Calculated properties

We ran r2SCAN on wurtzite AlN alloyed with Ca and Si at 4.17% and 4.17% of the cation sites, respectively (zero external stress, random alloy modelled by one Al44Ca2Si2N48 SQS, no domain walls) (remark: not checked against measurements) and found that its elastic tensor component C11 is 381 GPa, its elastic tensor component C12 is 135 GPa, its elastic tensor component C13 is 108 GPa, its elastic tensor component C33 is 363 GPa and its elastic tensor component C44 is 115 GPa.

When wurtzite AlN with Mg on 8.33% of the cation sites and Zr on 8.33% of the cation sites ((0001) film at +2% biaxial strain, one quasi-random Al40Mg4Zr4N48 cell, single domain) is calculated with LDA (remark: not checked against measurements), the elastic tensor component C11 is 319 GPa, the elastic tensor component C12 is 124 GPa, the elastic tensor component C13 is 120 GPa, the elastic tensor component C33 is 228 GPa and the elastic tensor component C44 is 113 GPa.